Computed values

| Compound | Space group | System | Functional | Work function [eV] |
|---|---|---|---|---|
| americium monophosphide (AmP) | Fm-3m, #225 | (001) surface, t_film = 11.3 Å | r2SCAN | 3.9 |